Computed values

Calculations on CH3CH(CH)OH on the (111) surface of rhodium with optB88-vdW//rev-vdW-DF2 (remark: the same calculation in rev-vdW-DF2 missed its lab check; some starts fell apart, so it may be short-lived) yield a formation energy (against CH4(g), H2O(g) and H2(g)) of 2.13 eV.